Task: estimate the PBE+D3 result for zinc-blende ZnS (F-43m).
Answer: energy relative to the P63mc (form 1) structure -2.03 meV/atom

Q: What does RPBE give for SiC (P-6m2) (remark: doubtful: it includes the strain energy of another functional's geometry)?
A: The energy relative to the P63mc (form 1) structure is 1380 meV/atom.